Calculated properties

1. amorphous InGaZnO4 with a low mass density of 4.75 g cm⁻³, Ga atom (bonded to 4 O at 1.83 to 1.90 Å) (the lower in coupling of 2 such), defect-free, quenched sample 3: LAK on r2SCAN geometries (remark: such values missed their lab check; a learned potential made the glass) ⁷¹Ga quadrupole coupling C_Q (eQV_zz/h) -17.8 MHz